Computed values

Q: What does r2SCAN+U give for Fe3O4 in Imma?
A: The formation energy is -1.65 eV/atom.
In the lab, Fe3O4 (magnetite, Fd-3m) shows a formation enthalpy of -1118.4 kJ/mol (298.15 K).

Q: What does DFT (r2SCAN) give for dinickel nitride in #58?
A: The shear modulus is 62 GPa and the Young's modulus is 168 GPa.

Task: estimate the r2SCAN+rVV10 result for magnesium nitride in #206 (spin polarization neglected).
Answer: density 2.75 g/cm³ and cohesive energy 3.97 eV/atom
Measurements on Mg3N2 (Ia-3) find a density of 2.71 g/cm³ (specific gravity) and a cohesive energy of 439.58 kcal/mol, or 3.8124 eV per atom (0 K).

Task: estimate the r2SCAN with the RPA's correction result for a neutral missing oxygen atom (VO) in iridium trioxide in #167.
Answer: energy of a vacancy of O with the RPA's correction 2.08 eV

Q: What does DFT (r2SCAN) give for YIrSi(211) surface in #198?
A: The surface energy is 1.78 J/m2.

Task: estimate the DFT (r2SCAN) result for the (101) surface of FeCoB in Fmmm.
Answer: surface energy 2.68 J/m2

Q: What does DFT (r2SCAN) give for ordered YGa1.5Al1.5B4O12(001) surface in #1?
A: The surface energy is 0.92 J/m2.

Q: What does hybrid DFT (HSE06) give for AgInSiSe4 in #82?
A: The computed least direct gap is 2.47 eV.